Computed values

formula & space group & system & method & remark & result & observed \\
\hline
MgZr3Ti2 & P4/mmm & Ag substituting for Mg, 1 in 4 & EV93 & - & DOS near E$_F$ (about ±0.4 eV) 1.160 states/eV per atom & - \\
Ca2La2Ru & P2/m & Fe substituting for Ru, 1 in 6 & HSE06 hybrid DFT & doubtful: the cells may differ in a second way, such as a distortion that only some of them made, so their differences needn't come from the stated change & DOS near E$_F$ (about ±0.4 eV) 0.761 states/eV per atom & - \\
trigonal CuLi$_2$As & P$\bar{3}$m1 & Cd replacing Li ($\mathrm{Cd_{Li}}$), on 1 of 36 sublattice sites & DFT-LDA & doubtful: it includes the strain energy of another functional's geometry & ΔE$_{sub}$ 1.82 eV & - \\
monoclinic Pb$_3$SSe$_2$ & P2$_1$/m & - & r2SCAN meta-GGA & - & cell volume per atom 28.5 A^3/atom & - \\
InGa5AlSb7 & Cm & far pair & HSE06 hybrid DFT & - & minimum distance between the two indium atoms 7.546 Å & - \\
rhombohedral BiAg$_3$Ca$_4$ & R$\bar{3}$m & - & r2SCAN meta-GGA & - & a-axis lattice constant 5.205 Å; lattice parameter c 27.38 Å; D$_{calc}$ 5.373 g/cm³; ⟨d$_{NN}$⟩ 3.143 Å; average distance between Ag and its 8 nearest neighbours 3.232 Å & - \\
monoclinic BiSO$_3$F (010) surface & P2$_1$/m & thickness t = 7.1 Å & HSE06 hybrid DFT & - & computed direct band gap 4.411 eV & - \\
trigonal Cu$_2$YLiP$_2$ & P$\bar{3}$m1 & - & r2SCAN meta-GGA & - & formation energy per atom -0.92 eV atom⁻¹ & - \\
La4As2TeS & Imma & (110) surface, 15.3 Å film & GGA-PBEsol & - & surface energy σ 0.59 J m-2 & - \\
orthorhombic Al$_2$Ni$_2$Co$_2$Zr$_2$LuY & Pmm2 & - & MACE-MPA-0 (machine-learned potential) & - & VRH shear modulus G 35.75 GPa; isotropic Young's modulus in the Voigt–Reuss–Hill (VRH) scheme 96.38 GPa; highest phonon frequency at q = 0 for the cell used in the calculation 327.4 cm^-1; ΔH$_{mix}$ relative to YZrCoNiAl (Pmm2) and LuZrCoNiAl (Pmm2) -5.689 meV per atom; polycrystalline Poisson's ratio ν (Hill average) 0.348; longitudinal sound speed in the polycrystalline material 4.638 km s⁻¹ & - \\
rhombohedral niobium gallium carbide (11$\bar{2}$0) surface & R$\bar{3}$m & thickness t = 4.7 Å & r2SCAN meta-GGA & - & surface energy σ 2.40 J m-2 & - \\
trigonal MnYCsBr$_6$ (11$\bar{2}$0) surface & P312 & thickness t = 3.5 Å & r2SCAN meta-GGA & - & surface energy σ 0.16 J m-2 & - \\
trigonal Hf$_3$S$_5$Te & P31m & - & r2SCAN+D3(BJ) & - & cell volume per atom 24.4 A^3/atom & - \\
PtZn3 & - & (100) film, about 8 Å thick, with Co for the outermost Pt & HSE06 hybrid DFT & doubtful & DOS near E$_F$ (about ±0.2 eV) 0.199 states/eV per atom; spin polarisation of the electronic states near the Fermi level -0.91 %; largest single-site spin moment (m$_{max}$) 1.990 μB & - \\
orthorhombic NiRu$_3$Zr$_2$Si$_3$ & Amm2 & - & GGA-PBEsol & - & DOS near E$_F$ (about ±0.4 eV) 0.616 states/eV per atom; VRH shear modulus G 71.66 GPa; isotropic Young's modulus in the Voigt–Reuss–Hill (VRH) scheme 193.0 GPa; polycrystalline Poisson's ratio ν (Hill average) 0.347; longitudinal sound speed in the polycrystalline material 6.198 km s⁻¹; transverse elastic wave velocity in the polycrystal 3.002 km s⁻¹ & - \\
Ba2Ru3O10 & P-1 & neutral H interstitial, 30-atom cell & r2SCAN-L & - & DOS near E$_F$ (about ±0.4 eV) 0.557 states/eV per atom & - \\
trigonal Cu$_3$AgTi$_2$ & P3m1 & - & GGA-PBEsol & - & DOS near E$_F$ (about ±0.4 eV) 0.749 states/eV per atom & - \\
AgInSe2 & Pna21 & - & PET-OMat-S (machine-learned potential) & - & formation energy per atom -0.43 eV atom⁻¹ & AgInSe2 (I-42d): formation enthalpy = -241.8 kJ/mol \\
orthorhombic lead orthosilicate & Pnma & - & HSE06 hybrid DFT & - & computed energy band gap 4.34 eV & - \\
monoclinic AuAg$_3$Ca$_2$Si$_2$S$_8$ & P2 & - & HSE06 hybrid DFT & - & energy at which optical absorption first reaches 10 per micrometre 3.447 eV; power reflection coefficient at 589 nm 20.22 %; index of refraction n for 589 nm light 2.634; extinction coefficient at 589 nm 0.015; index of refraction n for 193 nm light 2.427; extinction coefficient at 193 nm 1.591 & - \\
Li2NiCu9 & P-3m1 & - & WC & - & DOS near E$_F$ (about ±0.4 eV) 0.355 states/eV per atom; ΔH$_{mix}$ relative to LiCu$_3$ (Pm$\bar{3}$m) and NiCu$_3$ (Pm$\bar{3}$m) -14.25 meV per atom & - \\
beta-cristobalite silica & I$\bar{4}$2d & Pd replacing Si ($\mathrm{Pd_{Si}}$), on 1 of 16 sublattice sites & r2SCAN meta-GGA & - & computed widest band gap in the vicinity of the Fermi level 3.079 eV; computed highest occupied to lowest unoccupied eigenvalue gap 1.206 eV & undoped SiO2 (amorphous): band gap = 8.8 eV (photoconductivity threshold taken as the gap) \\
tetragonal GaPt$_7$Ca$_2$Si$_3$ & I$\bar{4}$m2 & neutral missing Si atom ($\mathrm{V_{Si}}$) (5-fold site), 26-site supercell & HSE06 hybrid DFT & - & DOS near E$_F$ (about ±0.4 eV) 0.304 states/eV per atom & - \\
rhombohedral lanthanum cobaltite & R$\bar{3}$c & Y replacing La ($\mathrm{Y_{La}}$), on 1 of 8 sublattice sites & DFT-LDA & - & ΔE$_{sub}$ 0.05 eV & - \\
monoclinic Al$_6$PAs$_5$ (010) surface & Cm & thickness t = 12.0 Å & GGA-PBEsol & - & surface energy σ 0.82 J m-2 & - \\
triclinic Al$_2$InAs$_3$ & P1 & - & mBJ & - & computed widest band gap in the vicinity of the Fermi level 1.759 eV; computed highest occupied to lowest unoccupied eigenvalue gap 1.759 eV & - \\
cubic GaRh$_2$Mn (110) surface & Fm$\bar{3}$m & thickness t = 8.4 Å & HSE06 hybrid DFT & - & E$_{vac}$ − E$_F$ 4.51 eV & - \\
padmaite (BiPdSe) & - & (001) surface plane, thickness t = 9.6 Å & MGGAC & - & E$_{vac}$ − E$_F$ 4.68 eV & - \\
trigonal PtSn$_4$S$_{10}$ & P$\bar{3}$m1 & neutral missing S atom ($\mathrm{V_{S}}$) (site 2 of 5), supercell size: 45 atoms, reference: pure elements & HSE06+D3(BJ) & doubtful: it includes the strain energy of another functional's geometry & ΔE$_f$ 2.11 eV & - \\
tetragonal CoFeSrSi$_2$ & I$\bar{4}$m2 & - & GGA-PBEsol & - & a-axis lattice constant 3.954 Å; lattice parameter c 10.27 Å; D$_{calc}$ 5.346 g/cm³; ⟨d$_{NN}$⟩ 2.431 Å; shortest interatomic distance 2.244 Å & - \\
FeSnPb₂O₆ & R3 & - & rVV10 & doubtful & cell volume per atom 15.5 A^3/atom & - \\
trigonal Co$_8$WTa$_3$ & P3m1 & Ti replacing Ta ($\mathrm{Ti_{Ta}}$) (next to 12 Co, 1 Ta and 3 W), on 1 of 9 sublattice sites & GGA-PBEsol & - & ΔE$_{sub}$ -0.12 eV & - \\